Simulation summary

Task: estimate the r2SCAN result for TiTa4 (space group No. 69).
Answer: unit-cell edge length a 3.311 Å, cell parameter along the b axis 4.637 Å, lattice parameter c 23.33 Å, density ρ 14.31 g cm⁻³ and average nearest-neighbour interatomic distance 2.848 Å

Q: What does r2SCAN+D3(BJ) give for Ti2PtSe6 (space group No. 12) (at 4.5 gigapascals)?
A: The unit-cell edge length a is 15.20 Å, the cell parameter along the b axis is 3.539 Å, the lattice parameter c is 7.086 Å, the density ρ is 6.939 g cm⁻³, the average nearest-neighbour interatomic distance is 2.509 Å and the shortest Se–neighbor distance in the first coordination shell is 2.496 Å.

Q: What does HSE06 give for Pb3Zn4Te7 (space group Cm)?
A: The unit-cell edge length a is 14.84 Å, the cell parameter along the b axis is 4.447 Å, the lattice parameter c is 15.12 Å, the density ρ is 5.912 g cm⁻³, the average nearest-neighbour interatomic distance is 2.742 Å and the β (conventional cell) is 90.65 deg.

Task: estimate the r2SCAN result for Hf4TiAl3 (space group Fmmm) (+4.5% biaxial strain in the (001) plane).
Answer: unit-cell edge length a 6.433 Å, cell parameter along the b axis 8.286 Å, lattice parameter c 11.86 Å, density ρ 8.854 g cm⁻³, average nearest-neighbour interatomic distance 2.943 Å and shortest Ti–neighbor distance in the first coordination shell 2.933 Å